4H-silicon carbide, H-O pair (H_i–O_C), 4H polytype, charge 0, spin 1/2, on the quasi-cubic site of C, about C1 symmetry by DD-PBE0 on HSE06 geometries (remark: this charge is never the stable one) → combined contribution of all carbon atoms to the net spin magnetisation 0.20 electrons, combined contribution of all hydrogen atoms to the net spin magnetisation 0.09 electrons, combined contribution of all oxygen atoms to the net spin magnetisation 0.06 electrons, combined contribution of all silicon atoms to the net spin magnetisation 0.66 electrons